Calculated properties

* BaCa2NSb (space group P4/mmm), O_N, 12.5% O-doped: GGA-PBE (remark: doubtful) net spin moment of the cell 0.499 μB, largest spin moment on one atom 0.009 μB
* PbTiBr6 (space group R3), 2D slab, 2L: PBE+D3(BJ) calculated band gap 1.44 eV
* orthorhombic Ti3Sn: GGA-PBE volume 18.0 Å³ per atom
* (001) MgC2 surface (space group I4/mmm), 11.2 Å slab: GGA-PBEsol surface energy 1.08 J/m²
* Cd2BiSbGa2S8 (space group C2): GGA-PBE (remark: doubtful: the cell and its end members may not have kept one structure) energy of mixing from CdBiGaS4 and CdSbGaS4 in the I-4 structure 0.442 meV/atom
* Al2CS (space group R3m), P_C, 1 out of 16: r²SCAN (remark: doubtful) net spin moment of the cell 0.000 μB, largest spin moment on one atom 0.000 μB
* Sc2O2S (space group P63/mmc), Ti_Sc, 1 out of 12: GGA-PBEsol lattice constant a 3.501 Å, lattice constant c 12.41 Å, mean distance from the doped site to its 4 nearest neighbours 2.046 Å, change in volume per atom -0.843 %
* ScAlN2 (space group P3m1), Se substituting for N (site 2 of 6), 1 in 18: MACE-MPA-0 (machine-learned potential) substitution energy 2.07 eV